Relaxed structures from a DFT study of CH4 adsorbed on bare Si(111), with adatoms and rest atoms (2×2)

They can include metastable forms and reference structures, such as a clean host or a free molecule. Learned potentials proposed many of the starting structures, and made any amorphous part.

A slab (CH16Si75), relaxed in r2SCAN+rVV10 with the first 36 atoms held:
92
Lattice="13.3149 0 0 -6.6574 11.531 0 0 0 27" pbc="T T F"
H 2.221 0.004 5
H 8.894 0.004 5.002
H 5.543 1.939 5.002
H 12.199 1.91 5.002
H 2.236 3.848 5.002
H 8.879 3.847 5
H -1.115 5.782 5.002
H 5.541 5.754 5.002
H -4.421 7.691 5.002
H 2.221 7.691 5
H -1.116 9.598 5.002
H 5.543 9.626 5.002
Si 2.219 0 6.497
Si 8.877 0 6.497
Si -1.11 1.922 6.497
Si 5.548 1.922 6.497
Si 2.219 3.844 6.497
Si 8.877 3.844 6.497
Si -1.11 5.766 6.497
Si 5.548 5.766 6.497
Si -4.438 7.687 6.497
Si 2.219 7.687 6.497
Si -1.11 9.609 6.497
Si 5.548 9.609 6.497
Si 0 0 7.282
Si 6.657 0 7.282
Si 3.329 1.922 7.282
Si 9.986 1.922 7.282
Si 0 3.844 7.282
Si 6.657 3.844 7.282
Si -3.329 5.766 7.282
Si 3.329 5.766 7.282
Si 0 7.687 7.282
Si 6.657 7.687 7.282
Si -3.329 9.609 7.282
Si 3.329 9.609 7.282
Si 0.072 0.002 9.626
Si 3.294 1.862 9.625
Si 9.952 1.985 9.625
Si 6.728 3.846 9.626
Si 9.951 5.705 9.625
Si 3.294 5.829 9.626
Si 0.071 7.689 9.626
Si 3.294 9.549 9.625
Si -3.363 9.672 9.626
Si 6.658 0.002 9.666
Si 0.001 3.846 9.667
Si 6.658 7.689 9.668
Si 11.096 0.001 10.064
Si 4.438 3.845 10.065
Si -2.219 7.688 10.064
Si 4.455 0.002 10.515
Si 1.103 1.937 10.518
Si 7.76 1.911 10.515
Si -2.203 3.845 10.517
Si 1.103 5.754 10.518
Si 7.76 5.781 10.518
Si 4.455 7.689 10.518
Si 1.103 9.624 10.514
Si 7.761 9.598 10.518
Si 11.103 0.007 12.331
Si 4.441 3.853 12.332
Si -2.216 7.693 12.332
Si 4.299 0.005 12.917
Si 1.185 1.803 12.921
Si 7.839 2.048 12.917
Si 10.954 3.848 12.921
Si 7.841 5.646 12.922
Si 1.182 5.893 12.922
Si 4.297 7.693 12.921
Si 1.184 9.491 12.916
Si -5.474 9.736 12.922
Si 8.988 0.004 13.441
Si 12.155 1.833 13.448
Si 5.495 2.02 13.442
Si 2.33 3.848 13.449
Si 5.496 5.678 13.45
Si -1.163 5.863 13.448
Si -4.327 7.69 13.449
Si -1.161 9.521 13.442
Si 5.496 9.707 13.448
Si 2.225 0.004 14.031
Si 8.877 3.844 14.031
Si 2.219 7.694 14.031
Si 11.093 0.004 14.729
Si 4.442 3.844 14.73
Si -2.215 7.695 14.729
H 5.635 0.011 16.134
H 7.177 0.904 16.142
H 0.521 10.653 16.139
C 6.662 0.012 16.498
H 6.657 0.01 17.586

A slab (CH16Si75), relaxed in r2SCAN+rVV10 with the first 36 atoms held:
92
Lattice="13.3149 0 0 -6.6574 11.531 0 0 0 27" pbc="T T F"
H 2.221 0.004 5
H 8.894 0.004 5.002
H 5.543 1.939 5.002
H 12.199 1.91 5.002
H 2.236 3.848 5.002
H 8.879 3.847 5
H -1.115 5.782 5.002
H 5.541 5.754 5.002
H -4.421 7.691 5.002
H 2.221 7.691 5
H -1.116 9.598 5.002
H 5.543 9.626 5.002
Si 2.219 0 6.497
Si 8.877 0 6.497
Si -1.11 1.922 6.497
Si 5.548 1.922 6.497
Si 2.219 3.844 6.497
Si 8.877 3.844 6.497
Si -1.11 5.766 6.497
Si 5.548 5.766 6.497
Si -4.438 7.687 6.497
Si 2.219 7.687 6.497
Si -1.11 9.609 6.497
Si 5.548 9.609 6.497
Si 0 0 7.282
Si 6.657 0 7.282
Si 3.329 1.922 7.282
Si 9.986 1.922 7.282
Si 0 3.844 7.282
Si 6.657 3.844 7.282
Si -3.329 5.766 7.282
Si 3.329 5.766 7.282
Si 0 7.687 7.282
Si 6.657 7.687 7.282
Si -3.329 9.609 7.282
Si 3.329 9.609 7.282
Si 0.071 0.002 9.626
Si 3.294 1.861 9.625
Si 9.952 1.985 9.626
Si 6.729 3.845 9.626
Si 9.952 5.705 9.625
Si 3.295 5.828 9.626
Si 0.072 7.689 9.626
Si 3.294 9.549 9.625
Si -3.362 9.672 9.626
Si 6.659 0.002 9.667
Si 0.001 3.846 9.667
Si 6.659 7.689 9.666
Si 11.096 0.001 10.064
Si 4.439 3.844 10.064
Si -2.218 7.688 10.064
Si 4.455 0.002 10.518
Si 1.103 1.937 10.518
Si 7.761 1.91 10.518
Si -2.203 3.845 10.517
Si 1.103 5.754 10.518
Si 7.76 5.78 10.515
Si 4.455 7.689 10.515
Si 1.103 9.624 10.518
Si 7.76 9.598 10.515
Si 11.099 0.009 12.332
Si 4.441 3.848 12.332
Si -2.212 7.694 12.332
Si 4.297 0.004 12.921
Si 1.184 1.801 12.921
Si 7.84 2.049 12.922
Si 10.955 3.849 12.921
Si 7.841 5.647 12.917
Si 1.184 5.892 12.922
Si 4.299 7.692 12.917
Si 1.185 9.489 12.921
Si -5.475 9.735 12.918
Si 8.988 0.004 13.448
Si 12.154 1.833 13.449
Si 5.495 2.019 13.448
Si 2.33 3.846 13.448
Si 5.497 5.677 13.442
Si -1.161 5.863 13.448
Si -4.327 7.691 13.442
Si -1.16 9.52 13.449
Si 5.496 9.707 13.443
Si 2.22 0 14.031
Si 8.877 3.85 14.03
Si 2.225 7.691 14.031
Si 11.1 0 14.73
Si 4.443 3.851 14.729
Si -2.221 7.691 14.729
H 7.158 6.785 16.168
H 5.616 7.678 16.175
H 7.16 8.567 16.158
C 6.647 7.678 16.526
H 6.655 7.685 17.615

A slab (CH16Si75), relaxed in r2SCAN+rVV10 with the first 36 atoms held:
92
Lattice="13.3149 0 0 -6.6574 11.531 0 0 0 27" pbc="T T F"
H 2.221 0.004 5
H 8.894 0.004 5.002
H 5.543 1.939 5.002
H 12.199 1.91 5.002
H 2.236 3.848 5.002
H 8.879 3.847 5
H -1.115 5.782 5.002
H 5.541 5.754 5.002
H -4.421 7.691 5.002
H 2.221 7.691 5
H -1.116 9.598 5.002
H 5.543 9.626 5.002
Si 2.219 0 6.497
Si 8.877 0 6.497
Si -1.11 1.922 6.497
Si 5.548 1.922 6.497
Si 2.219 3.844 6.497
Si 8.877 3.844 6.497
Si -1.11 5.766 6.497
Si 5.548 5.766 6.497
Si -4.438 7.687 6.497
Si 2.219 7.687 6.497
Si -1.11 9.609 6.497
Si 5.548 9.609 6.497
Si 0 0 7.282
Si 6.657 0 7.282
Si 3.329 1.922 7.282
Si 9.986 1.922 7.282
Si 0 3.844 7.282
Si 6.657 3.844 7.282
Si -3.329 5.766 7.282
Si 3.329 5.766 7.282
Si 0 7.687 7.282
Si 6.657 7.687 7.282
Si -3.329 9.609 7.282
Si 3.329 9.609 7.282
Si 0.072 0.002 9.626
Si 3.294 1.862 9.625
Si 9.953 1.985 9.626
Si 6.729 3.846 9.626
Si 9.951 5.705 9.626
Si 3.295 5.829 9.626
Si 0.071 7.689 9.626
Si 3.295 9.549 9.625
Si -3.363 9.672 9.626
Si 6.659 0.002 9.666
Si 0.001 3.846 9.667
Si 6.659 7.689 9.667
Si 11.097 0.001 10.064
Si 4.439 3.845 10.065
Si -2.219 7.688 10.064
Si 4.455 0.002 10.515
Si 1.103 1.937 10.517
Si 7.761 1.91 10.515
Si -2.203 3.845 10.517
Si 1.103 5.754 10.518
Si 7.76 5.781 10.518
Si 4.455 7.689 10.518
Si 1.103 9.624 10.515
Si 7.761 9.598 10.518
Si 11.103 0.007 12.331
Si 4.442 3.853 12.332
Si -2.216 7.692 12.332
Si 4.299 0.005 12.917
Si 1.186 1.802 12.921
Si 7.84 2.047 12.918
Si 10.955 3.848 12.921
Si 7.841 5.645 12.921
Si 1.183 5.893 12.922
Si 4.297 7.693 12.921
Si 1.184 9.491 12.917
Si -5.473 9.736 12.922
Si 8.988 0.003 13.441
Si 12.155 1.833 13.448
Si 5.496 2.02 13.443
Si 2.331 3.848 13.449
Si 5.496 5.677 13.449
Si -1.162 5.863 13.448
Si -4.327 7.69 13.448
Si -1.16 9.521 13.443
Si 5.496 9.707 13.448
Si 2.225 0.003 14.031
Si 8.877 3.844 14.031
Si 2.22 7.693 14.031
Si 11.094 0.004 14.729
Si 4.443 3.844 14.73
Si -2.214 7.694 14.729
H 5.656 0.002 16.164
H 7.198 0.894 16.164
H 0.543 10.643 16.168
C 6.684 0.004 16.525
H 6.683 0.006 17.613
